DFT results

We ran ωB97M-V/SMD//B3LYP-D4 on the second transition state in the aqueous cleavage of the Hf-O bond of HfF3-OSi(OH)3 (a cluster model of a silicate of Hf) by HCl (3 further explicit waters, etchant at 1 mol/L, its parts already together, a path on which the metal first binds the new group; at this point: Hf-O breaks) and found that its Wiberg index of the scissile Hf–O bond to the leaving group is 0.11, its intrinsic atomic orbital partial charge on the central hafnium atom is 1.77 e and its intrinsic atomic orbital (IAO) charge of the departing oxygen is -0.88 e.

We ran ωB97M-V/SMD//B3LYP-D4 on the first intermediate in the aqueous cleavage of the Hf-O bond of Hf(OH)3-OZr(OH)3 (a cluster model of doped or mixed HfO2) by HF with H3O⁺ (3 further explicit waters, etchant at 1 mol/L, its parts already together, a path on which the metal first binds the new group; at this point: with the bond whole and a new group other than water on the metal) and found that its Wiberg index of the scissile Hf–O bond to the leaving group is 0.90, its intrinsic atomic orbital partial charge on the central hafnium atom is 1.75 e, its intrinsic atomic orbital (IAO) charge of the departing oxygen is -0.81 e and its bond order (Wiberg) of the new Hf–F linkage is 0.64.

We ran ωB97M-V/SMD//B3LYP-D4 on the third transition state in the aqueous cleavage of the Hf-O bond of Hf(OH)3-OSi(OH)3 (a cluster model of a silicate of Hf) by HF2⁻ (3 further explicit waters, etchant at 1 mol/L, a path on which the metal first binds the new group; at this point: 2 H transfers) and found that its Wiberg index of the scissile Hf–O bond to the leaving group is 0.40, its intrinsic atomic orbital partial charge on the central hafnium atom is 1.78 e and its intrinsic atomic orbital (IAO) charge of the departing oxygen is -0.94 e.

We ran ωB97M-V/SMD//B3LYP-D4 on the second transition state in the aqueous cleavage of the Hf-O bond of Hf(OH)3-OY(OH)2(H2O) (a cluster model of doped or mixed HfO2) by F⁻ (3 further explicit waters, etchant at 1 mol/L, a path on which the metal first binds the new group; at this point: Hf-O breaks) and found that its Wiberg index of the scissile Hf–O bond to the leaving group is 0.07, its intrinsic atomic orbital partial charge on the central hafnium atom is 1.77 e and its intrinsic atomic orbital (IAO) charge of the departing oxygen is -0.95 e.

When the first transition state in the aqueous cleavage of the Hf-O bond of Hf(OH)3-OTi(OH)3 (a cluster model of doped or mixed HfO2) by HCl (3 further explicit waters, etchant at 1 mol/L, its parts already together, a path on which the metal first binds the new group; at this point: Hf-Cl forms) is calculated with ωB97M-V/SMD//B3LYP-D4, the Wiberg index of the scissile Hf–O bond to the leaving group is 0.72, the intrinsic atomic orbital partial charge on the central hafnium atom is 1.73 e, the intrinsic atomic orbital (IAO) charge of the departing oxygen is -0.76 e and the bond order (Wiberg) of the nascent Hf–Cl bond is 0.18.

We ran ωB97M-V/SMD//B3LYP-D4 on the third transition state in the aqueous cleavage of the Hf-O bond of Hf(OH)3-OAl(OH)2(H2O) (a cluster model of doped or mixed HfO2) by H3PO4 (3 further explicit waters, etchant at 1 mol/L, a path on which the metal first binds the new group; at this point: Hf-O breaks) and found that its Wiberg index of the scissile Hf–O bond to the leaving group is 0.05, its intrinsic atomic orbital partial charge on the central hafnium atom is 1.88 e and its intrinsic atomic orbital (IAO) charge of the departing oxygen is -0.92 e.

When the intermediate in the aqueous cleavage of the Hf-O bond of Hf(OH)3-OAl(OH)2(H2O) (a cluster model of doped or mixed HfO2) by HF (3 further explicit waters, etchant at 1 mol/L, a path on which the metal first binds the new group; at this point: with the bond whole and a new group other than water on the metal) is calculated with ωB97M-V/SMD//B3LYP-D4, the Wiberg index of the scissile Hf–O bond to the leaving group is 0.42, the intrinsic atomic orbital partial charge on the central hafnium atom is 1.80 e, the intrinsic atomic orbital (IAO) charge of the departing oxygen is -0.86 e and the bond order (Wiberg) of the new Hf–F linkage is 0.69.

When the fourth transition state in the aqueous cleavage of the Hf-O bond of Hf(OH)3-OHf(OH)3 (a cluster model of HfO2) by H2O2 (keeping its O-O bond) (3 further explicit waters, etchant at 1 mol/L, a path on which the metal first binds the new group; at this point: 2 H transfers) is calculated with ωB97M-V/SMD//B3LYP-D4, the Wiberg index of the scissile Hf–O bond to the leaving group is 0.27, the intrinsic atomic orbital partial charge on the central hafnium atom is 1.68 e and the intrinsic atomic orbital (IAO) charge of the departing oxygen is -0.75 e.

When the second transition state in the aqueous cleavage of the Hf-O bond of Hf(OH)3-OY(OH)2(H2O) (a cluster model of doped or mixed HfO2) by HCl (3 further explicit waters, etchant at 1 mol/L, its parts already together, a path on which the metal first binds the new group; at this point: Hf-O breaks) is calculated with ωB97M-V/SMD//B3LYP-D4, the Wiberg index of the scissile Hf–O bond to the leaving group is 0.09, the intrinsic atomic orbital partial charge on the central hafnium atom is 1.68 e and the intrinsic atomic orbital (IAO) charge of the departing oxygen is -0.89 e.

We ran ωB97M-V/SMD//B3LYP-D4 on the first transition state in the aqueous cleavage of the Hf-O bond of Hf(OH)3-OZr(OH)3 (a cluster model of doped or mixed HfO2) by HF with H3O⁺ (3 further explicit waters, etchant at 1 mol/L, its parts already together, a path on which the metal first binds the new group; at this point: Hf-F forms) and found that its Wiberg index of the scissile Hf–O bond to the leaving group is 0.95, its intrinsic atomic orbital partial charge on the central hafnium atom is 1.80 e, its intrinsic atomic orbital (IAO) charge of the departing oxygen is -0.80 e and its bond order (Wiberg) of the nascent Hf–F bond is 0.10.

When the second intermediate in the aqueous cleavage of the Hf-O bond of HfF3-OSi(OH)3 (a cluster model of a silicate of Hf) by F⁻ (3 further explicit waters, etchant at 1 mol/L, a path on which the metal first binds the new group; at this point: with the bond whole and a new group other than water on the metal) is calculated with ωB97M-V/SMD//B3LYP-D4, the Wiberg index of the scissile Hf–O bond to the leaving group is 0.31, the intrinsic atomic orbital partial charge on the central hafnium atom is 1.86 e and the intrinsic atomic orbital (IAO) charge of the departing oxygen is -0.87 e.

We ran ωB97M-V/SMD//B3LYP-D4 on the first intermediate in the aqueous cleavage of the Hf-O bond of HfF3-OSi(OH)3 (a cluster model of a silicate of Hf) by HF2⁻ (3 further explicit waters, etchant at 1 mol/L, a path on which the metal first binds the new group; at this point: with the bond whole and a new group other than water on the metal) and found that its Wiberg index of the scissile Hf–O bond to the leaving group is 0.68, its intrinsic atomic orbital partial charge on the central hafnium atom is 1.84 e and its intrinsic atomic orbital (IAO) charge of the departing oxygen is -0.98 e.

When the Hf(OH)3-OHf(OH)3 cluster model of HfO2 at the second transition state of hafnium–oxygen bond scission by H2PO4⁻ in aqueous medium (3 further explicit waters, etchant at 1 mol/L, a path on which the metal first binds the new group; at this point: H transfer) is calculated with ωB97M-V/SMD//B3LYP-D4, the Wiberg index of the scissile Hf–O bond to the leaving group is 0.85, the intrinsic atomic orbital partial charge on the central hafnium atom is 1.70 e and the intrinsic atomic orbital (IAO) charge of the departing oxygen is -0.85 e.

When the third transition state in the aqueous cleavage of the Hf-O bond of Hf(OH)3-OHf(OH)3 (a cluster model of HfO2) by acetic acid (3 further explicit waters, etchant at 1 mol/L, a path on which the metal first binds the new group; at this point: Hf-O breaks) is calculated with ωB97M-V/SMD//B3LYP-D4, the Wiberg index of the scissile Hf–O bond to the leaving group is 0.11, the intrinsic atomic orbital partial charge on the central hafnium atom is 1.77 e and the intrinsic atomic orbital (IAO) charge of the departing oxygen is -0.69 e.

We ran ωB97M-V/SMD//B3LYP-D4 on the second transition state in the aqueous cleavage of the Hf-O bond of Hf(OH)3-OHf(OH)3 (a cluster model of HfO2) by HCl (3 further explicit waters, etchant at 1 mol/L, its parts already together, a path on which the metal first binds the new group; at this point: Hf-O breaks) and found that its Wiberg index of the scissile Hf–O bond to the leaving group is 0.08, its intrinsic atomic orbital partial charge on the central hafnium atom is 1.68 e and its intrinsic atomic orbital (IAO) charge of the departing oxygen is -0.85 e.

When the second intermediate in the aqueous cleavage of the Hf-O bond of Hf(OH)3-OTi(OH)3 (a cluster model of doped or mixed HfO2) by HF (3 further explicit waters, etchant at 1 mol/L, a path on which the metal first binds the new group; at this point: with the bond whole and a new group other than water on the metal) is calculated with ωB97M-V/SMD//B3LYP-D4, the Wiberg index of the scissile Hf–O bond to the leaving group is 0.41, the intrinsic atomic orbital partial charge on the central hafnium atom is 1.78 e, the intrinsic atomic orbital (IAO) charge of the departing oxygen is -0.80 e and the bond order (Wiberg) of the new Hf–F linkage is 0.68.

When the transition state in the aqueous cleavage of the Hf-O bond of Hf(OH)3-OHf(OH)3 (a cluster model of HfO2) by water (helped by NH3) (3 further explicit waters, etchant at 1 mol/L, hydrolysis; at this point: Hf-O breaks) is calculated with ωB97M-V/SMD//B3LYP-D4, the Wiberg index of the scissile Hf–O bond to the leaving group is 0.07, the intrinsic atomic orbital partial charge on the central hafnium atom is 1.77 e and the intrinsic atomic orbital (IAO) charge of the departing oxygen is -0.86 e.

We ran ωB97M-V/SMD//B3LYP-D4 on the first intermediate in the aqueous cleavage of the Hf-O bond of Hf(OH)3-OHf(OH)3 (a cluster model of HfO2) by acetic acid (3 further explicit waters, etchant at 1 mol/L, a path on which the metal first binds the new group; at this point: with the bond whole and a new group other than water on the metal) and found that its Wiberg index of the scissile Hf–O bond to the leaving group is 0.45, its intrinsic atomic orbital partial charge on the central hafnium atom is 1.71 e and its intrinsic atomic orbital (IAO) charge of the departing oxygen is -0.82 e.

When the second intermediate in the aqueous cleavage of the Hf-O bond of Hf(OH)3-OSi(OH)3 (a cluster model of a silicate of Hf) by H3PO4 (3 further explicit waters, etchant at 1 mol/L, a path on which the metal first binds the new group; at this point: with the bond whole and a new group other than water on the metal) is calculated with ωB97M-V/SMD//B3LYP-D4, the Wiberg index of the scissile Hf–O bond to the leaving group is 0.31, the intrinsic atomic orbital partial charge on the central hafnium atom is 1.75 e and the intrinsic atomic orbital (IAO) charge of the departing oxygen is -0.87 e.

When the third transition state in the aqueous cleavage of the Hf-O bond of Hf(OH)3-OSi(OH)3 (a cluster model of a silicate of Hf) by HF with H3O⁺ (3 further explicit waters, etchant at 1 mol/L, its parts already together, a path on which the metal first binds the new group; at this point: Hf-O breaks) is calculated with ωB97M-V/SMD//B3LYP-D4, the Wiberg index of the scissile Hf–O bond to the leaving group is 0.12, the intrinsic atomic orbital partial charge on the central hafnium atom is 1.83 e and the intrinsic atomic orbital (IAO) charge of the departing oxygen is -0.89 e.

When the first transition state in the aqueous cleavage of the Hf-O bond of HfF3-OSi(OH)3 (a cluster model of a silicate of Hf) by F⁻ (3 further explicit waters, etchant at 1 mol/L, a path on which the metal first binds the new group; at this point: Hf-F forms) is calculated with ωB97M-V/SMD//B3LYP-D4, the Wiberg index of the scissile Hf–O bond to the leaving group is 0.70, the intrinsic atomic orbital partial charge on the central hafnium atom is 1.84 e, the intrinsic atomic orbital (IAO) charge of the departing oxygen is -0.99 e and the bond order (Wiberg) of the nascent Hf–F bond is 0.11.

When the second transition state in the aqueous cleavage of the Hf-O bond of Hf(OH)3-OAl(OH)2(H2O) (a cluster model of doped or mixed HfO2) by HF (3 further explicit waters, etchant at 1 mol/L, a path on which the metal first binds the new group; at this point: Hf-O breaks) is calculated with ωB97M-V/SMD//B3LYP-D4, the Wiberg index of the scissile Hf–O bond to the leaving group is 0.10, the intrinsic atomic orbital partial charge on the central hafnium atom is 1.80 e and the intrinsic atomic orbital (IAO) charge of the departing oxygen is -0.91 e.

When the third intermediate in the aqueous cleavage of the Hf-O bond of HfF3-OSi(OH)3 (a cluster model of a silicate of Hf) by HF (3 further explicit waters, etchant at 1 mol/L, a path on which the metal first binds the new group; at this point: with the bond whole and a new group other than water on the metal) is calculated with ωB97M-V/SMD//B3LYP-D4, the Wiberg index of the scissile Hf–O bond to the leaving group is 0.34, the intrinsic atomic orbital partial charge on the central hafnium atom is 1.91 e and the intrinsic atomic orbital (IAO) charge of the departing oxygen is -0.86 e.

When the first transition state in the aqueous cleavage of the Hf-O bond of Hf(OH)3-OHf(OH)3 (a cluster model of HfO2) by F⁻ (3 further explicit waters, etchant at 1 mol/L, a path on which the metal first binds the new group; at this point: Hf-F forms) is calculated with ωB97M-V/SMD//B3LYP-D4, the Wiberg index of the scissile Hf–O bond to the leaving group is 0.53, the intrinsic atomic orbital partial charge on the central hafnium atom is 1.80 e, the intrinsic atomic orbital (IAO) charge of the departing oxygen is -0.81 e and the bond order (Wiberg) of the nascent Hf–F bond is 0.04.

When the second transition state in the aqueous cleavage of the Hf-O bond of Hf(OH)3-OZr(OH)3 (a cluster model of doped or mixed HfO2) by H3PO4 (3 further explicit waters, etchant at 1 mol/L, a path on which the metal first binds the new group; at this point: H transfer) is calculated with ωB97M-V/SMD//B3LYP-D4, the Wiberg index of the scissile Hf–O bond to the leaving group is 0.49, the intrinsic atomic orbital partial charge on the central hafnium atom is 1.72 e and the intrinsic atomic orbital (IAO) charge of the departing oxygen is -0.85 e.